CCSD(T)//ωB97X-D3(BJ) predicts that the gas-phase dissociative electron attachment e⁻ + AlHMe2 → AlHMe + CH3⁻ (remark: not checked against measurements) has an Eth (thermochemical, 0 K) of 3.47 eV.
ωB97M-V//ωB97X-D3(BJ) gives Zn(NH2)⁻ formation by electron attachment to gas-phase ZnH(NH2) with loss of a neutral hydrogen atom (remark: not checked against measurements) an Eth (thermochemical, 0 K) of 2.30 eV.
r²SCAN-D4//ωB97X-D3(BJ) gives the CFClBr + H⁻ channel of DEA to gaseous CHFClBr (remark: not checked against measurements) an Eth (thermochemical, 0 K) of 3.18 eV.
r²SCAN-D4//ωB97X-D3(BJ) predicts that the gas-phase dissociative electron attachment e⁻ + TaCl4(OiPr) → TaCl4 + OiPr⁻ (remark: not checked against measurements) has an Eth (thermochemical, 0 K) of 2.50 eV.
B2GP-PLYP-D3(BJ)//ωB97X-D3(BJ) gives the gas-phase dissociative ionization e⁻ + LuMe3 → LuMe2 + CH3⁺ + 2 e⁻ (remark: not checked against measurements) an Eth (thermochemical, 0 K) of 12.51 eV.
ωB97M-V//ωB97X-D3(BJ) gives the gas-phase electron-impact dissociative ionization e + CoCl(OH) → Co(OH)⁺ + Cl + 2e (remark: not checked against measurements) an Eth (thermochemical, 0 K) of 12.48 eV.
B2GP-PLYP-D3(BJ)//ωB97X-D3(BJ) predicts that the gas-phase dissociative electron attachment e⁻ + W(CO)4(CNMe) → W(CO)4⁻ + CNMe (CNMe: methyl isocyanide) (remark: not checked against measurements) has an Eth (thermochemical, 0 K) of 0.30 eV.
B2GP-PLYP-D3(BJ)//ωB97X-D3(BJ) gives the gas-phase dissociative electron attachment e⁻ + SnEt3Cl → SnEt2Cl⁻ + C2H5 (remark: not checked against measurements) an Eth (thermochemical, 0 K) of 0.42 eV.
B2GP-PLYP-D3(BJ)//ωB97X-D3(BJ) gives the InCl2 + H⁻ channel of DEA to gaseous InHCl2 (remark: not checked against measurements) an Eth (thermochemical, 0 K) of 2.23 eV.
PBE0-D3(BJ)//ωB97X-D3(BJ) predicts that the gas-phase electron-impact dissociative ionization e + GaCl2(OH) → GaCl(OH)⁺ + Cl + 2e (remark: not checked against measurements) has an Eth (thermochemical, 0 K) of 12.13 eV.
CCSD(T)//ωB97X-D3(BJ) predicts that the gas-phase ion-pair formation e⁻ + RuMe2 → RuMe⁺ + CH3⁻ + e⁻ (remark: not checked against measurements; a ground state's spin is unsure) has an Eth (thermochemical, 0 K) of 9.70 eV.
B2GP-PLYP-D3(BJ)//ωB97X-D3(BJ) predicts that the gas-phase dissociative ionization e⁻ + GaCl(OEt) → Ga(OEt) + Cl⁺ + 2 e⁻ (remark: not checked against measurements) has an Eth (thermochemical, 0 K) of 15.03 eV.
B2GP-PLYP-D3(BJ)//ωB97X-D3(BJ) predicts that the gas-phase ion-pair formation e⁻ + Ni(OMe)2 → Ni(OMe)⁻ + OCH3⁺ (rearranged) + e⁻ (remark: not checked against measurements; a ground state's spin is unsure) has an Eth (thermochemical, 0 K) of 9.81 eV.
r²SCAN-D4//ωB97X-D3(BJ) predicts that the reaction BCl(OH2)(g) + e⁻ → BCl⁺(g) + H2O(g) + 2e⁻ (remark: not checked against measurements) has an Eth (thermochemical, 0 K) of 9.66 eV.
PBE0-D3(BJ)//ωB97X-D3(BJ) predicts that the gas-phase dissociative electron attachment e⁻ + MoCp2(OH)2 → MoCp(OH)2⁻ + Cp (remark: not checked against measurements) has an Eth (thermochemical, 0 K) of 1.60 eV.
CCSD(T)//ωB97X-D3(BJ) predicts that the MoHCl3 + Cl⁻ channel of DEA to gaseous MoHCl4 (remark: not checked against measurements) has an Eth (thermochemical, 0 K) of -1.25 eV.
B2GP-PLYP-D3(BJ)//ωB97X-D3(BJ) gives the gas-phase ion-pair formation e⁻ + FeCpH(CO) → FeCpH⁻ + CO⁺ + e⁻ (remark: not checked against measurements) an Eth (thermochemical, 0 K) of 14.21 eV.
PBE0-D3(BJ)//ωB97X-D3(BJ) predicts that the gas-phase dissociative electron attachment e⁻ + Sb(NMe2) → Sb⁻ + NMe2 (remark: not checked against measurements; a ground state's spin is unsure) has an Eth (thermochemical, 0 K) of 0.80 eV.
CCSD(T)//ωB97X-D3(BJ) predicts that the gas-phase dissociative ionization e⁻ + MeCN → CMe + N⁺ + 2 e⁻ (parent molecule: acetonitrile) has an Eth (thermochemical, 0 K) of 23.63 eV.
ωB97M-V//ωB97X-D3(BJ) predicts that the gas-phase ion-pair formation e⁻ + RuCpH(CO) → RuCp(CO)⁺ + H⁻ + e⁻ (remark: not checked against measurements) has an Eth (thermochemical, 0 K) of 8.61 eV.
r²SCAN-D4//ωB97X-D3(BJ) gives the electron-induced heterolytic cleavage NbF2Cl → NbF2⁺ + Cl⁻ in the gas phase (remark: not checked against measurements) an Eth (thermochemical, 0 K) of 9.15 eV.
CCSD(T)//ωB97X-D3(BJ) predicts that the CoCl(NH3) + Cl⁺ + 2e⁻ channel in the electron ionization of gas-phase CoCl2(NH3) (remark: not checked against measurements) has an Eth (thermochemical, 0 K) of 16.56 eV.
PBE0-D3(BJ)//ωB97X-D3(BJ) gives the gas-phase dissociative electron attachment e⁻ + Ga(acac) → Ga⁻ + acac (acac: acetylacetonato) (remark: not checked against measurements; an atom's spin-orbit lowering may be too small) an Eth (thermochemical, 0 K) of 3.92 eV.
ωB97M-V//ωB97X-D3(BJ) gives the GeF + O⁺ + 2e⁻ channel in the electron ionization of gas-phase GeOF (remark: not checked against measurements) an Eth (thermochemical, 0 K) of 17.73 eV.
PBE0-D3(BJ)//ωB97X-D3(BJ) gives the gas-phase dissociative electron attachment e⁻ + GeH3(SiH3) → GeH3 + SiH3⁻ (remark: not checked against measurements) an Eth (thermochemical, 0 K) of 1.73 eV.
CCSD(T)//ωB97X-D3(BJ) gives the electron-induced heterolytic cleavage SeHCl → SeH⁺ + Cl⁻ in the gas phase (remark: not checked against measurements) an Eth (thermochemical, 0 K) of 8.68 eV.
PBE0-D3(BJ)//ωB97X-D3(BJ) gives the gas-phase dissociative ionization e⁻ + GaCl3(py) → GaCl3 + pyridine⁺ + 2 e⁻ (py: pyridine) (remark: not checked against measurements) an Eth (thermochemical, 0 K) of 10.43 eV.
PBE0-D3(BJ)//ωB97X-D3(BJ) gives FeOBr⁻ formation by electron attachment to gas-phase FeOBr2 with loss of a neutral bromine atom (remark: not checked against measurements) an Eth (thermochemical, 0 K) of -0.79 eV.
ωB97M-V//ωB97X-D3(BJ) predicts that the gas-phase dissociative electron attachment e⁻ + CoF(NH2) → CoF + NH2⁻ (remark: not checked against measurements; a ground state's spin is unsure; spin-contaminated) has an Eth (thermochemical, 0 K) of 2.77 eV.
PBE0-D3(BJ)//ωB97X-D3(BJ) gives the dipolar dissociation (DD) channel e⁻ + Fe(OH)2 → [OH]⁻ + [Fe(OH)]⁺ + e⁻ (gas phase) (remark: not checked against measurements) an Eth (thermochemical, 0 K) of 10.47 eV.
CCSD(T)//ωB97X-D3(BJ) predicts that the gas-phase electron-impact dissociative ionization e + CFCl2I → CFClI⁺ + Cl + 2e has an Eth (thermochemical, 0 K) of 11.02 eV.
r²SCAN-D4//ωB97X-D3(BJ) predicts that the gas-phase dissociative electron attachment e⁻ + InCl2(StBu) → InCl(StBu) + Cl⁻ (remark: not checked against measurements) has an Eth (thermochemical, 0 K) of 0.19 eV.